WSSe [No. 164], 2D form, 1 layer by PBE+D3(BJ) => cleavage energy 0.57 J m⁻²